Relaxed structures from a DFT study of Mn substituting for Al at the coincidence interface of RuAl(110) with Ta-terminated WC-type TaN(0001)

They can include metastable forms and reference structures, such as a clean host or a free molecule. Learned potentials proposed many of the starting structures, and made any amorphous part.

A periodic cell (Al71MnN60Ru72Ta80, net moment 2.8 μB), relaxed in r2SCAN with the first 64 atoms held:
284
Lattice="5.9655 8.4365 0 -11.931 8.4365 0 0.6049 -0.4314 24.0188" pbc="T T T"
Ru -0.198 3.877 0.05
Ru 2.674 3.873 0.046
Ru -9.371 7.977 0.029
Ru 2.785 8.096 0.05
Ru 5.657 8.091 0.046
Ru -6.388 12.195 0.029
Ru -3.021 3.96 0.136
Ru -6.536 7.944 0.085
Ru -0.039 8.178 0.136
Ru -3.553 12.163 0.085
Al -7.869 5.762 0.229
Al -4.887 9.981 0.229
Al 1.196 1.733 0.281
Al -4.742 5.963 0.293
Al 4.179 5.951 0.281
Al -1.648 6.105 0.28
Al -1.759 10.181 0.293
Al 1.334 10.323 0.28
Al -1.744 1.773 0.514
Al 1.239 5.992 0.514
Al -7.832 10.123 0.498
Al -4.849 14.341 0.498
N -7.121 5.087 20.329
N -4.138 9.305 20.329
N 0.288 2.91 20.411
N 2.993 4.179 20.408
N -2.124 4.574 20.388
N 0.577 5.854 20.417
N -4.454 6.329 20.361
N -9.497 6.762 20.38
N 3.271 7.128 20.411
N -1.829 7.568 20.38
N -6.803 8.029 20.374
N 5.976 8.397 20.408
N 0.858 8.792 20.388
N -9.223 9.69 20.395
N 3.56 10.072 20.417
N -1.472 10.547 20.361
N -6.514 10.981 20.38
N 1.154 11.786 20.38
N -3.82 12.247 20.374
N -6.24 13.908 20.395
Ta -5.48 4.962 21.841
Ta -7.744 6.663 21.811
Ta -5.074 7.925 21.828
Ta -2.498 9.18 21.841
Ta -4.761 10.881 21.811
Ta -2.091 12.143 21.828
Ta -0.699 1.495 21.908
Ta 2.005 2.802 21.868
Ta -3.192 3.158 21.86
Ta -0.463 4.375 21.855
Ta 2.284 5.713 21.908
Ta -2.798 6.119 21.855
Ta 4.987 7.02 21.868
Ta -0.21 7.376 21.86
Ta -10.173 8.265 21.854
Ta 2.52 8.593 21.855
Ta -7.499 9.578 21.879
Ta 0.185 10.337 21.855
Ta -7.19 12.484 21.854
Ta -4.517 13.796 21.879
Ru -2.602 7.623 24.012
Ru 0.381 11.841 24.012
Al -4.74 3.882 2.289
Ru -6.282 5.934 2.282
Ru -3.243 5.974 2.32
Al -10.757 8.018 2.334
Al -4.775 8.024 2.268
Al -1.757 8.101 2.29
Ru -6.264 10.118 2.336
Ru -3.3 10.153 2.282
Ru -0.26 10.192 2.32
Al -7.774 12.237 2.333
Al -1.792 12.242 2.268
Ru -3.281 14.336 2.335
Ru -0.245 1.74 2.411
Al -1.72 3.863 2.39
Al 1.21 3.881 2.356
Ru -0.288 5.99 2.386
Ru 2.738 5.959 2.411
Al -7.817 8.031 2.361
Al 1.262 8.082 2.391
Al 4.192 8.099 2.357
Ru -9.309 10.164 2.391
Ru 2.694 10.208 2.386
Al -4.837 12.249 2.359
Ru -6.326 14.383 2.391
Al -7.751 5.933 4.447
Al -4.768 5.945 4.434
Ru -9.262 8.047 4.435
Ru -6.253 8.037 4.41
Ru -3.272 8.052 4.412
Al -4.768 10.15 4.449
Al -1.786 10.163 4.433
Ru -6.28 12.265 4.435
Ru -3.273 12.257 4.406
Ru -0.289 12.272 4.41
Al -1.777 1.749 4.515
Al 1.19 1.741 4.538
Ru 2.691 3.845 4.46
Ru -3.27 3.853 4.452
Ru -0.286 3.862 4.48
Al -1.783 5.963 4.504
Al 1.207 5.968 4.516
Al 4.173 5.96 4.539
Ru -0.288 8.073 4.455
Ru 2.695 8.082 4.483
Ru 5.673 8.063 4.461
Al -7.752 10.151 4.462
Al 1.2 10.181 4.506
Al -4.771 14.37 4.462
Al -4.766 3.83 6.545
Al -7.75 8.048 6.487
Al -4.771 8.041 6.527
Al -4.769 12.266 6.488
Al -1.795 12.261 6.515
Ru -0.3 1.753 6.623
Al -1.786 3.855 6.599
Al 1.198 3.857 6.571
Ru -6.269 5.927 6.553
Ru -3.286 5.936 6.593
Ru -0.289 5.963 6.629
Ru 2.684 5.972 6.625
Al -1.787 8.047 6.551
Al -10.725 8.073 6.552
Al 1.195 8.073 6.607
Al 4.178 8.076 6.573
Ru -3.285 10.147 6.554
Ru -9.221 10.179 6.582
Ru -6.26 10.156 6.566
Ru -0.304 10.162 6.594
Ru 2.694 10.186 6.635
Al -7.742 12.291 6.553
Ru -6.238 14.398 6.583
Ru -3.277 14.376 6.564
Ru -6.322 8.048 8.626
Ru -9.188 8.056 8.627
Al -1.859 10.14 8.645
Ru -6.203 12.274 8.63
Ru -3.331 12.265 8.622
Al 1.265 1.754 8.662
Ru -0.275 3.872 8.729
Ru 2.693 3.879 8.671
Al -7.762 5.904 8.671
Al -4.843 5.923 8.65
Al -1.802 5.917 8.749
Al 4.25 5.97 8.665
Ru -3.282 8.005 8.672
Ru -0.326 8.051 8.747
Ru 2.718 8.09 8.737
Ru 5.677 8.098 8.669
Al -4.78 10.123 8.674
Al -7.731 10.203 8.688
Ru -0.285 12.223 8.665
Al -4.747 14.419 8.689
Al -1.766 1.777 8.766
Ru -3.323 3.834 8.763
Al 1.217 5.995 8.765
Al 1.18 10.136 8.764
Al -4.846 8.016 10.513
Al -10.687 8.1 10.528
Al -1.849 12.233 10.509
Al -7.703 12.319 10.529
Al -7.75 8.066 10.742
Al -4.753 12.278 10.739
Al -1.778 3.856 10.757
Al 1.334 3.997 10.768
Al -1.907 7.863 10.789
Al 1.21 8.073 10.751
Al 4.324 8.214 10.769
Ru -0.041 1.856 10.911
Mn -4.904 3.669 10.853
Ru -3.569 5.834 10.93
Ru 2.944 6.074 10.916
Ru -0.574 10.058 10.916
Ru -6.376 5.861 10.973
Ru -0.227 5.942 11.043
Ru -3.4 10.081 10.989
Ru -9.146 10.203 10.989
Ru -6.266 10.199 10.982
Ru 2.726 10.167 11.042
Ru -6.158 14.418 10.991
Ru -3.279 14.417 10.98
Ta -5.113 7.894 13.147
Ta -2.118 12.109 13.148
Ta -0.804 1.472 13.207
Ta 1.923 2.692 13.21
Ta -3.085 3.269 13.214
Ta -0.409 4.423 13.205
Ta -5.355 4.973 13.219
Ta 2.181 5.685 13.211
Ta -2.687 6.224 13.206
Ta -7.778 6.585 13.18
Ta 4.905 6.911 13.21
Ta -0.107 7.479 13.214
Ta -10.245 8.252 13.15
Ta 2.573 8.641 13.204
Ta -2.372 9.184 13.221
Ta -7.542 9.562 13.177
Ta 0.293 10.434 13.203
Ta -4.8 10.807 13.18
Ta -7.261 12.472 13.151
Ta -4.556 13.779 13.175
N -7.109 5.079 14.648
N -6.834 8.013 14.638
N -4.126 9.298 14.646
N -9.255 9.667 14.648
N -6.549 10.939 14.637
N -3.849 12.232 14.637
N -6.272 13.886 14.646
N -3.566 15.157 14.636
N 0.261 2.882 14.68
N -4.738 3.388 14.704
N 2.964 4.169 14.652
N -2.068 4.628 14.69
N 0.557 5.869 14.685
N -4.413 6.34 14.654
N 3.245 7.099 14.68
N -1.752 7.606 14.71
N 5.947 8.387 14.651
N 0.914 8.845 14.689
N 3.539 10.086 14.683
N -1.433 10.556 14.655
Ta -0.706 1.501 16.097
Ta 1.981 2.774 16.087
Ta -3.072 3.215 16.101
Ta -0.399 4.46 16.101
Ta -5.443 4.925 16.085
Ta 2.277 5.719 16.099
Ta -2.761 6.182 16.093
Ta -7.835 6.608 16.064
Ta 4.964 6.993 16.087
Ta -0.088 7.433 16.102
Ta -5.143 7.881 16.054
Ta -10.243 8.265 16.062
Ta 2.584 8.679 16.1
Ta -2.46 9.143 16.086
Ta -7.547 9.545 16.069
Ta 0.222 10.4 16.092
Ta -4.853 10.827 16.063
Ta -2.161 12.098 16.054
Ta -7.26 12.483 16.062
Ta -4.564 13.764 16.068
N 0.294 2.909 17.541
N 2.986 4.185 17.533
N -2.084 4.612 17.538
N -7.141 5.061 17.503
N 0.597 5.867 17.543
N -4.457 6.329 17.514
N 3.277 7.128 17.541
N -1.779 7.578 17.531
N -6.838 8.017 17.505
N 5.969 8.404 17.532
N 0.899 8.831 17.537
N -4.158 9.279 17.503
N -9.237 9.676 17.521
N 3.58 10.085 17.542
N -1.474 10.547 17.514
N -6.551 10.956 17.51
N 1.203 11.796 17.53
N -3.855 12.236 17.505
N -6.254 13.895 17.521
N -3.569 15.174 17.51
Ta -7.831 6.616 18.939
Ta -5.145 7.881 18.942
Ta -4.848 10.834 18.939
Ta -2.162 12.099 18.942
Ta -0.701 1.505 18.996
Ta 1.992 2.781 18.976
Ta -3.088 3.194 18.977
Ta -0.405 4.459 18.982
Ta -5.451 4.919 18.953
Ta 2.282 5.723 18.996
Ta -2.78 6.162 18.966
Ta 4.975 6.999 18.976
Ta -0.106 7.412 18.977
Ta -10.228 8.283 18.964
Ta 2.578 8.677 18.982
Ta -2.469 9.137 18.953
Ta -7.534 9.562 18.968
Ta 0.203 10.38 18.966
Ta -7.245 12.501 18.964
Ta -4.551 13.78 18.967

A periodic cell (Al71MnN60Ru72Ta80, net moment 2.7 μB), relaxed in r2SCAN with the first 64 atoms held:
284
Lattice="5.9655 8.4365 0 -11.931 8.4365 0 0.6049 -0.4314 24.0188" pbc="T T T"
Ru -0.198 3.877 0.05
Ru 2.674 3.873 0.046
Ru -9.371 7.977 0.029
Ru 2.785 8.096 0.05
Ru 5.657 8.091 0.046
Ru -6.388 12.195 0.029
Ru -3.021 3.96 0.136
Ru -6.536 7.944 0.085
Ru -0.039 8.178 0.136
Ru -3.553 12.163 0.085
Al -7.869 5.762 0.229
Al -4.887 9.981 0.229
Al 1.196 1.733 0.281
Al -4.742 5.963 0.293
Al 4.179 5.951 0.281
Al -1.648 6.105 0.28
Al -1.759 10.181 0.293
Al 1.334 10.323 0.28
Al -1.744 1.773 0.514
Al 1.239 5.992 0.514
Al -7.832 10.123 0.498
Al -4.849 14.341 0.498
N -7.121 5.087 20.329
N -4.138 9.305 20.329
N 0.288 2.91 20.411
N 2.993 4.179 20.408
N -2.124 4.574 20.388
N 0.577 5.854 20.417
N -4.454 6.329 20.361
N -9.497 6.762 20.38
N 3.271 7.128 20.411
N -1.829 7.568 20.38
N -6.803 8.029 20.374
N 5.976 8.397 20.408
N 0.858 8.792 20.388
N -9.223 9.69 20.395
N 3.56 10.072 20.417
N -1.472 10.547 20.361
N -6.514 10.981 20.38
N 1.154 11.786 20.38
N -3.82 12.247 20.374
N -6.24 13.908 20.395
Ta -5.48 4.962 21.841
Ta -7.744 6.663 21.811
Ta -5.074 7.925 21.828
Ta -2.498 9.18 21.841
Ta -4.761 10.881 21.811
Ta -2.091 12.143 21.828
Ta -0.699 1.495 21.908
Ta 2.005 2.802 21.868
Ta -3.192 3.158 21.86
Ta -0.463 4.375 21.855
Ta 2.284 5.713 21.908
Ta -2.798 6.119 21.855
Ta 4.987 7.02 21.868
Ta -0.21 7.376 21.86
Ta -10.173 8.265 21.854
Ta 2.52 8.593 21.855
Ta -7.499 9.578 21.879
Ta 0.185 10.337 21.855
Ta -7.19 12.484 21.854
Ta -4.517 13.796 21.879
Ru -2.602 7.623 24.012
Ru 0.381 11.841 24.012
Al -4.74 3.88 2.288
Ru -6.282 5.932 2.282
Ru -3.242 5.972 2.32
Al -10.757 8.016 2.333
Al -4.775 8.022 2.268
Al -1.756 8.098 2.289
Ru -6.263 10.115 2.335
Ru -3.299 10.149 2.282
Ru -0.26 10.19 2.32
Al -7.774 12.234 2.334
Al -1.792 12.24 2.269
Ru -3.281 14.334 2.336
Ru -0.244 1.738 2.41
Al -1.719 3.861 2.39
Al 1.21 3.878 2.357
Ru -0.288 5.988 2.385
Ru 2.738 5.956 2.41
Al -7.817 8.029 2.361
Al 1.263 8.08 2.391
Al 4.193 8.096 2.357
Ru -9.309 10.161 2.39
Ru 2.694 10.206 2.386
Al -4.833 12.247 2.36
Ru -6.325 14.379 2.39
Al -7.75 5.929 4.447
Al -4.766 5.941 4.432
Ru -9.262 8.044 4.435
Ru -6.252 8.035 4.41
Ru -3.27 8.051 4.412
Al -4.766 10.147 4.447
Al -1.784 10.159 4.433
Ru -6.277 12.26 4.433
Ru -3.269 12.254 4.41
Ru -0.288 12.269 4.412
Al -1.776 1.743 4.514
Al 1.191 1.737 4.539
Ru -3.271 3.849 4.45
Ru 2.692 3.84 4.459
Ru -0.288 3.857 4.481
Al -1.782 5.958 4.504
Al 1.207 5.961 4.516
Al 4.175 5.955 4.537
Ru -0.287 8.065 4.454
Ru 2.696 8.073 4.482
Ru 5.675 8.061 4.461
Al -7.751 10.148 4.46
Al 1.2 10.175 4.505
Al -4.769 14.367 4.463
Al -7.752 8.041 6.488
Al -4.768 8.036 6.525
Al -7.736 12.283 6.546
Al -4.769 12.259 6.49
Al -1.787 12.255 6.527
Ru -0.298 1.752 6.627
Al -4.764 3.822 6.552
Al -1.793 3.847 6.599
Al 1.199 3.848 6.565
Ru -6.265 5.923 6.552
Ru -3.284 5.934 6.589
Ru -0.288 5.947 6.633
Ru 2.688 5.96 6.623
Al -1.781 8.039 6.552
Al -10.723 8.066 6.553
Al 1.192 8.065 6.604
Al 4.185 8.067 6.568
Ru -6.258 10.148 6.563
Ru -3.283 10.142 6.552
Ru -9.217 10.175 6.582
Ru -0.302 10.152 6.59
Ru 2.696 10.173 6.629
Ru -6.236 14.391 6.584
Ru -3.276 14.368 6.564
Al -4.837 5.912 8.645
Ru -9.184 8.043 8.632
Ru -6.317 8.038 8.621
Al -1.856 10.133 8.646
Ru -6.214 12.266 8.632
Ru -3.338 12.257 8.625
Al 1.272 1.737 8.666
Ru -3.291 3.829 8.748
Ru 2.68 3.867 8.669
Al -7.761 5.894 8.672
Al 4.246 5.961 8.663
Ru -3.281 8 8.669
Ru -0.321 8.048 8.75
Ru 2.722 8.088 8.726
Ru 5.678 8.089 8.671
Al -4.781 10.117 8.674
Al 1.188 10.133 8.748
Al -7.729 10.191 8.686
Ru -0.295 12.218 8.671
Al -4.749 14.409 8.687
Al -1.761 1.77 8.764
Ru -0.242 3.862 8.751
Al -1.794 5.912 8.752
Al 1.226 5.992 8.762
Al -4.844 8.01 10.512
Al -10.689 8.082 10.53
Al -1.861 12.225 10.513
Al -7.725 12.306 10.534
Al -7.728 8.045 10.74
Al 1.22 8.085 10.744
Al -4.763 12.272 10.74
Al -4.887 3.646 10.788
Al -1.753 3.862 10.759
Mn 1.335 3.977 10.829
Al -1.915 7.868 10.786
Al 4.311 8.209 10.763
Ru -0.027 1.848 10.91
Ru -3.56 5.835 10.929
Ru 2.925 6.064 10.898
Ru -0.573 10.051 10.931
Ru -6.384 5.853 10.99
Ru -0.194 5.948 11.028
Ru -3.402 10.078 10.99
Ru -9.151 10.172 10.976
Ru -6.27 10.194 10.979
Ru 2.753 10.16 11.046
Ru -6.17 14.41 10.99
Ru -3.287 14.407 10.98
Ta -5.109 7.894 13.149
Ta -2.126 12.113 13.15
Ta -0.803 1.474 13.207
Ta 1.921 2.701 13.202
Ta -3.091 3.267 13.214
Ta -0.415 4.433 13.21
Ta -5.358 4.972 13.222
Ta 2.182 5.689 13.21
Ta -2.681 6.222 13.208
Ta -7.787 6.588 13.182
Ta 4.905 6.916 13.208
Ta -0.111 7.478 13.209
Ta -10.243 8.258 13.15
Ta 2.572 8.645 13.207
Ta -2.374 9.192 13.221
Ta -7.547 9.563 13.174
Ta 0.298 10.443 13.208
Ta -4.805 10.804 13.181
Ta -7.263 12.475 13.153
Ta -4.562 13.78 13.174
N -7.109 5.082 14.647
N -6.835 8.015 14.637
N -4.126 9.299 14.647
N -9.256 9.668 14.645
N -6.551 10.942 14.637
N -3.852 12.233 14.637
N -6.274 13.887 14.646
N -3.569 15.158 14.637
N 0.262 2.886 14.675
N -4.735 3.391 14.71
N 2.963 4.174 14.654
N -2.073 4.63 14.696
N 0.558 5.872 14.684
N -4.416 6.341 14.655
N 3.245 7.106 14.682
N -1.754 7.608 14.71
N 5.946 8.392 14.65
N 0.914 8.849 14.69
N 3.538 10.09 14.684
N -1.432 10.559 14.656
Ta -0.706 1.504 16.097
Ta 1.981 2.776 16.085
Ta -3.071 3.217 16.103
Ta -0.399 4.462 16.101
Ta -5.444 4.927 16.086
Ta 2.277 5.722 16.099
Ta -2.762 6.184 16.094
Ta -7.837 6.61 16.064
Ta 4.963 6.995 16.087
Ta -0.089 7.436 16.101
Ta -5.145 7.882 16.054
Ta -10.243 8.266 16.062
Ta 2.583 8.681 16.101
Ta -2.461 9.145 16.086
Ta -7.548 9.547 16.068
Ta 0.221 10.402 16.094
Ta -4.854 10.828 16.064
Ta -2.162 12.1 16.055
Ta -7.261 12.485 16.063
Ta -4.565 13.765 16.068
N 0.294 2.911 17.541
N 2.985 4.186 17.532
N -2.084 4.614 17.538
N -7.142 5.062 17.503
N 0.597 5.869 17.543
N -4.457 6.33 17.515
N -9.535 6.739 17.51
N 3.277 7.13 17.541
N -1.78 7.58 17.531
N -6.839 8.019 17.505
N 5.968 8.405 17.532
N 0.899 8.832 17.538
N -4.159 9.28 17.503
N -9.237 9.678 17.52
N 3.58 10.086 17.543
N -1.475 10.548 17.515
N -6.552 10.957 17.51
N 1.203 11.798 17.532
N -3.856 12.237 17.505
N -6.254 13.896 17.521
Ta -7.832 6.617 18.939
Ta -5.145 7.882 18.942
Ta -4.849 10.835 18.939
Ta -2.162 12.1 18.942
Ta -0.701 1.506 18.996
Ta 1.992 2.782 18.975
Ta -3.088 3.195 18.978
Ta -0.405 4.46 18.983
Ta -5.451 4.919 18.954
Ta 2.282 5.724 18.996
Ta -2.78 6.163 18.966
Ta 4.975 7 18.976
Ta -0.106 7.413 18.977
Ta -10.229 8.284 18.963
Ta 2.577 8.678 18.983
Ta -2.469 9.138 18.953
Ta -7.535 9.562 18.967
Ta 0.203 10.381 18.966
Ta -7.246 12.502 18.964
Ta -4.552 13.781 18.967

A periodic cell (Al71MnN60Ru72Ta80, net moment 2.3 μB), relaxed in r2SCAN with the first 64 atoms held:
284
Lattice="5.9655 8.4365 0 -11.931 8.4365 0 0.6049 -0.4314 24.0188" pbc="T T T"
Ru -0.198 3.877 0.05
Ru 2.674 3.873 0.046
Ru -9.371 7.977 0.029
Ru 2.785 8.096 0.05
Ru 5.657 8.091 0.046
Ru -6.388 12.195 0.029
Ru -3.021 3.96 0.136
Ru -6.536 7.944 0.085
Ru -0.039 8.178 0.136
Ru -3.553 12.163 0.085
Al -7.869 5.762 0.229
Al -4.887 9.981 0.229
Al 1.196 1.733 0.281
Al -4.742 5.963 0.293
Al 4.179 5.951 0.281
Al -1.648 6.105 0.28
Al -1.759 10.181 0.293
Al 1.334 10.323 0.28
Al -1.744 1.773 0.514
Al 1.239 5.992 0.514
Al -7.832 10.123 0.498
Al -4.849 14.341 0.498
N -7.121 5.087 20.329
N -4.138 9.305 20.329
N 0.288 2.91 20.411
N 2.993 4.179 20.408
N -2.124 4.574 20.388
N 0.577 5.854 20.417
N -4.454 6.329 20.361
N -9.497 6.762 20.38
N 3.271 7.128 20.411
N -1.829 7.568 20.38
N -6.803 8.029 20.374
N 5.976 8.397 20.408
N 0.858 8.792 20.388
N -9.223 9.69 20.395
N 3.56 10.072 20.417
N -1.472 10.547 20.361
N -6.514 10.981 20.38
N 1.154 11.786 20.38
N -3.82 12.247 20.374
N -6.24 13.908 20.395
Ta -5.48 4.962 21.841
Ta -7.744 6.663 21.811
Ta -5.074 7.925 21.828
Ta -2.498 9.18 21.841
Ta -4.761 10.881 21.811
Ta -2.091 12.143 21.828
Ta -0.699 1.495 21.908
Ta 2.005 2.802 21.868
Ta -3.192 3.158 21.86
Ta -0.463 4.375 21.855
Ta 2.284 5.713 21.908
Ta -2.798 6.119 21.855
Ta 4.987 7.02 21.868
Ta -0.21 7.376 21.86
Ta -10.173 8.265 21.854
Ta 2.52 8.593 21.855
Ta -7.499 9.578 21.879
Ta 0.185 10.337 21.855
Ta -7.19 12.484 21.854
Ta -4.517 13.796 21.879
Ru -2.602 7.623 24.012
Ru 0.381 11.841 24.012
Al -4.738 3.882 2.288
Ru -6.282 5.933 2.281
Ru -3.239 5.974 2.314
Al -10.755 8.017 2.335
Al -4.776 8.023 2.27
Al -1.755 8.102 2.289
Ru -6.263 10.115 2.336
Ru -3.299 10.152 2.283
Ru -0.259 10.193 2.32
Al -7.773 12.234 2.333
Al -1.792 12.241 2.272
Ru -3.28 14.336 2.334
Ru -0.244 1.74 2.411
Al -1.719 3.863 2.389
Al 1.21 3.879 2.357
Ru -0.288 5.99 2.386
Ru 2.739 5.957 2.411
Al -7.816 8.031 2.366
Al 1.264 8.081 2.39
Al 4.193 8.098 2.356
Ru -9.308 10.162 2.392
Ru 2.695 10.207 2.385
Al -4.834 12.248 2.361
Ru -6.328 14.382 2.386
Ru -3.267 3.851 4.45
Al -7.749 5.932 4.445
Al -4.754 5.946 4.417
Ru -9.262 8.039 4.442
Ru -6.251 8.032 4.417
Ru -3.269 8.057 4.411
Al -4.768 10.151 4.449
Al -1.783 10.166 4.432
Ru -6.281 12.262 4.435
Ru -3.272 12.263 4.413
Ru -0.285 12.28 4.415
Al -4.782 14.369 4.446
Al -1.775 1.747 4.512
Al 1.194 1.74 4.539
Ru 2.693 3.843 4.46
Ru -0.287 3.861 4.48
Al -1.784 5.962 4.504
Al 1.208 5.965 4.514
Al 4.176 5.96 4.539
Ru -0.286 8.072 4.453
Ru 2.695 8.079 4.481
Ru 5.674 8.064 4.459
Al -7.752 10.147 4.463
Al 1.199 10.181 4.503
Al -4.761 3.825 6.545
Al -7.749 8.042 6.496
Al -4.766 8.042 6.525
Al -4.771 12.263 6.485
Al -1.789 12.259 6.524
Ru -0.298 1.753 6.62
Al -1.79 3.855 6.603
Al 1.202 3.854 6.568
Ru -6.272 5.924 6.564
Ru -3.292 5.939 6.588
Ru -0.288 5.961 6.626
Ru 2.688 5.969 6.621
Al -1.785 8.046 6.55
Al -10.727 8.073 6.552
Al 1.195 8.072 6.603
Al 4.186 8.071 6.569
Ru -3.283 10.15 6.555
Ru -9.219 10.172 6.588
Ru -6.258 10.15 6.57
Ru -0.3 10.16 6.593
Ru 2.697 10.177 6.625
Al -7.739 12.288 6.554
Ru -6.228 14.395 6.581
Ru -3.273 14.372 6.57
Ru -6.316 8.038 8.621
Ru -9.187 8.05 8.629
Al -1.855 10.136 8.647
Ru -6.197 12.272 8.629
Ru -3.332 12.266 8.611
Al 1.256 1.767 8.665
Ru -3.309 3.831 8.742
Ru -0.268 3.875 8.725
Ru 2.7 3.88 8.669
Mn -7.767 5.916 8.655
Al -4.844 5.919 8.653
Al -1.8 5.92 8.747
Al 4.255 5.969 8.663
Ru -3.284 8.008 8.671
Ru -0.322 8.05 8.742
Ru 2.723 8.086 8.726
Ru 5.683 8.099 8.671
Al -4.775 10.123 8.676
Al -7.727 10.198 8.69
Ru -0.3 12.227 8.654
Al -4.739 14.419 8.693
Al -1.764 1.777 8.762
Al 1.221 5.994 8.763
Al 1.193 10.127 8.751
Al -4.841 8.016 10.515
Al -10.688 8.106 10.532
Al -1.859 12.248 10.505
Al -7.699 12.319 10.528
Al -1.77 3.862 10.741
Al -7.74 8.058 10.737
Al 1.215 8.078 10.743
Al -4.75 12.279 10.741
Al -4.892 3.652 10.784
Al 1.337 4 10.767
Al -1.904 7.869 10.787
Al 4.319 8.217 10.769
Ru -0.041 1.861 10.917
Ru -3.558 5.838 10.933
Ru 2.948 6.075 10.916
Ru -0.573 10.062 10.927
Ru -6.38 5.872 10.98
Ru -0.229 5.945 11.042
Ru -3.398 10.082 10.988
Ru -9.142 10.203 10.988
Ru -6.263 10.197 10.978
Ru 2.753 10.164 11.043
Ru -6.155 14.419 10.995
Ru -3.282 14.423 10.976
Ta -5.109 7.893 13.15
Ta -2.126 12.114 13.146
Ta -0.804 1.466 13.212
Ta 1.919 2.691 13.208
Ta -3.092 3.263 13.21
Ta -0.413 4.423 13.205
Ta -5.358 4.969 13.224
Ta 2.178 5.685 13.21
Ta -2.685 6.224 13.208
Ta -7.784 6.588 13.181
Ta 4.903 6.909 13.21
Ta -0.109 7.482 13.21
Ta -10.247 8.252 13.152
Ta 2.57 8.641 13.206
Ta -2.373 9.189 13.221
Ta -7.542 9.561 13.175
Ta 0.298 10.441 13.207
Ta -4.805 10.806 13.18
Ta -7.264 12.47 13.15
Ta -4.559 13.778 13.178
N -7.108 5.08 14.647
N -6.834 8.013 14.638
N -4.125 9.299 14.647
N -9.257 9.667 14.647
N -6.55 10.938 14.637
N -3.851 12.231 14.638
N -6.273 13.885 14.648
N -3.567 15.157 14.637
N 0.26 2.881 14.68
N -4.735 3.389 14.71
N 2.962 4.168 14.651
N -2.069 4.628 14.691
N 0.555 5.868 14.683
N -4.415 6.339 14.655
N 3.243 7.099 14.68
N -1.752 7.608 14.71
N 5.945 8.386 14.652
N 0.914 8.846 14.691
N 3.538 10.087 14.684
N -1.432 10.558 14.654
Ta -0.707 1.501 16.099
Ta 1.98 2.774 16.087
Ta -3.071 3.215 16.102
Ta -0.4 4.46 16.1
Ta -5.443 4.925 16.087
Ta 2.276 5.719 16.098
Ta -2.761 6.182 16.094
Ta -7.836 6.609 16.064
Ta 4.963 6.992 16.088
Ta -0.089 7.434 16.101
Ta -5.144 7.881 16.055
Ta -10.243 8.265 16.063
Ta 2.583 8.679 16.101
Ta -2.461 9.144 16.086
Ta -7.548 9.545 16.069
Ta 0.221 10.4 16.093
Ta -4.854 10.827 16.064
Ta -2.161 12.099 16.054
Ta -7.261 12.483 16.062
Ta -4.565 13.763 16.069
N 0.294 2.91 17.541
N 2.985 4.185 17.533
N -2.084 4.612 17.538
N -7.141 5.061 17.504
N 0.597 5.867 17.543
N -4.457 6.329 17.515
N 3.277 7.128 17.541
N -1.78 7.579 17.531
N -6.838 8.017 17.505
N 5.968 8.403 17.533
N 0.899 8.831 17.538
N -4.159 9.279 17.503
N -9.237 9.676 17.521
N 3.579 10.085 17.543
N -1.474 10.547 17.515
N -6.552 10.956 17.51
N 1.203 11.797 17.531
N -3.856 12.236 17.505
N -6.254 13.894 17.521
N -3.569 15.174 17.511
Ta -7.831 6.616 18.939
Ta -5.145 7.881 18.942
Ta -4.849 10.834 18.939
Ta -2.162 12.099 18.942
Ta -0.701 1.505 18.996
Ta 1.992 2.781 18.976
Ta -3.088 3.194 18.977
Ta -0.405 4.459 18.983
Ta -5.451 4.919 18.954
Ta 2.281 5.723 18.996
Ta -2.78 6.162 18.966
Ta 4.975 6.999 18.976
Ta -0.106 7.412 18.977
Ta -10.229 8.283 18.964
Ta 2.577 8.677 18.983
Ta -2.469 9.137 18.953
Ta -7.535 9.562 18.967
Ta 0.203 10.38 18.966
Ta -7.246 12.501 18.964
Ta -4.552 13.78 18.968
